Computed values

[r²SCAN+rVV10] monoclinic Al4Si4TeSe3 in Pm (remark: doubtful): CBM effective mass = 0.71 m_e
[r²SCAN+SOC] cubic Rb2NaHgF6 in Fm-3m, Ag atom occupying a Hg lattice site, 1 in 4 (remark: doubtful: the average over energy may be far from the value at the Fermi level itself, and can even change the other way): mean density of states in a window of roughly ±0.4 eV centred on E_F = 0.502 states/eV per atom
[r²SCAN+D4+SOC] orthorhombic SrZn2Al5 in Immm, Cd atom occupying an Al lattice site (7-fold site), 1 in 20 (remark: doubtful: it includes the strain energy of another functional's geometry): energy of substitution = 0.0 eV
[r²SCAN+D3(BJ)] Mo3VS7Te in Pm, Br substituting for S (site 7 of 7), 1 in 14: lattice parameter a = 5.571 Å, unit-cell parameter b = 3.222 Å, lattice parameter c = 12.59 Å, mean dopant–neighbour distance over the 3 closest atoms = 2.576 Å, relative change in mean atomic volume = 1.783 %
[r²SCAN-L] monoclinic Ga5Al3As6Sb2 in Pm, Te atom occupying a Sb lattice site (next to 1 Al and 3 Ga), 1 in 4 (remark: doubtful: it includes the strain energy of another functional's geometry): energy of substitution = 0.5 eV
[MACE-MPA-0 (machine-learned potential)] orthorhombic CrMoPt2Pd2 in Pmm2: formation enthalpy = -0.2 eV/atom
[DFT-LDA] CdS in P42/mnm, (110) surface, 17.5 Å film (remark: doubtful: it includes the strain energy of another functional's geometry): γ_surf = 1.2 J/m²
[DFT (PBEsol)] hexagonal UCoAl in P-62m, (10-10)-oriented surface, 22.3 Å film: DOS spin polarization near E_F = 49.38 %
[r²SCAN+rVV10+SOC] orthorhombic YCoAl2 in Cmcm: computed band gap = 0.0 eV
[HISS] monoclinic CuTi2O5 in C2/c: computed largest E_g near the Fermi energy = 4.486 eV, computed E_LUMO − E_HOMO = 4.486 eV, largest atomic spin magnetic moment = 0.801 μ_B
[r2SCAN meta-GGA] In7P6Sb in R3m, neutral P vacancy (site 2 of 6), 42-atom cell, from the pure elements: ΔE_f = 3.0 eV
[r2SCAN meta-GGA] monoclinic Hf4S in P2/c: shortest interatomic distance d_min = 2.499 Å